{"formula": "LiYCu2P2", "sg": "P-3m1", "case": "(0001) surface plane, another cut", "xc": "DFT (r2SCAN)", "surface energy [J/m2]": 0.79}
{"formula": "YZrAs", "sg": "P4/nmm", "case": "(001) surface plane", "xc": "DFT (PBE)", "surface energy [J/m2]": 0.97}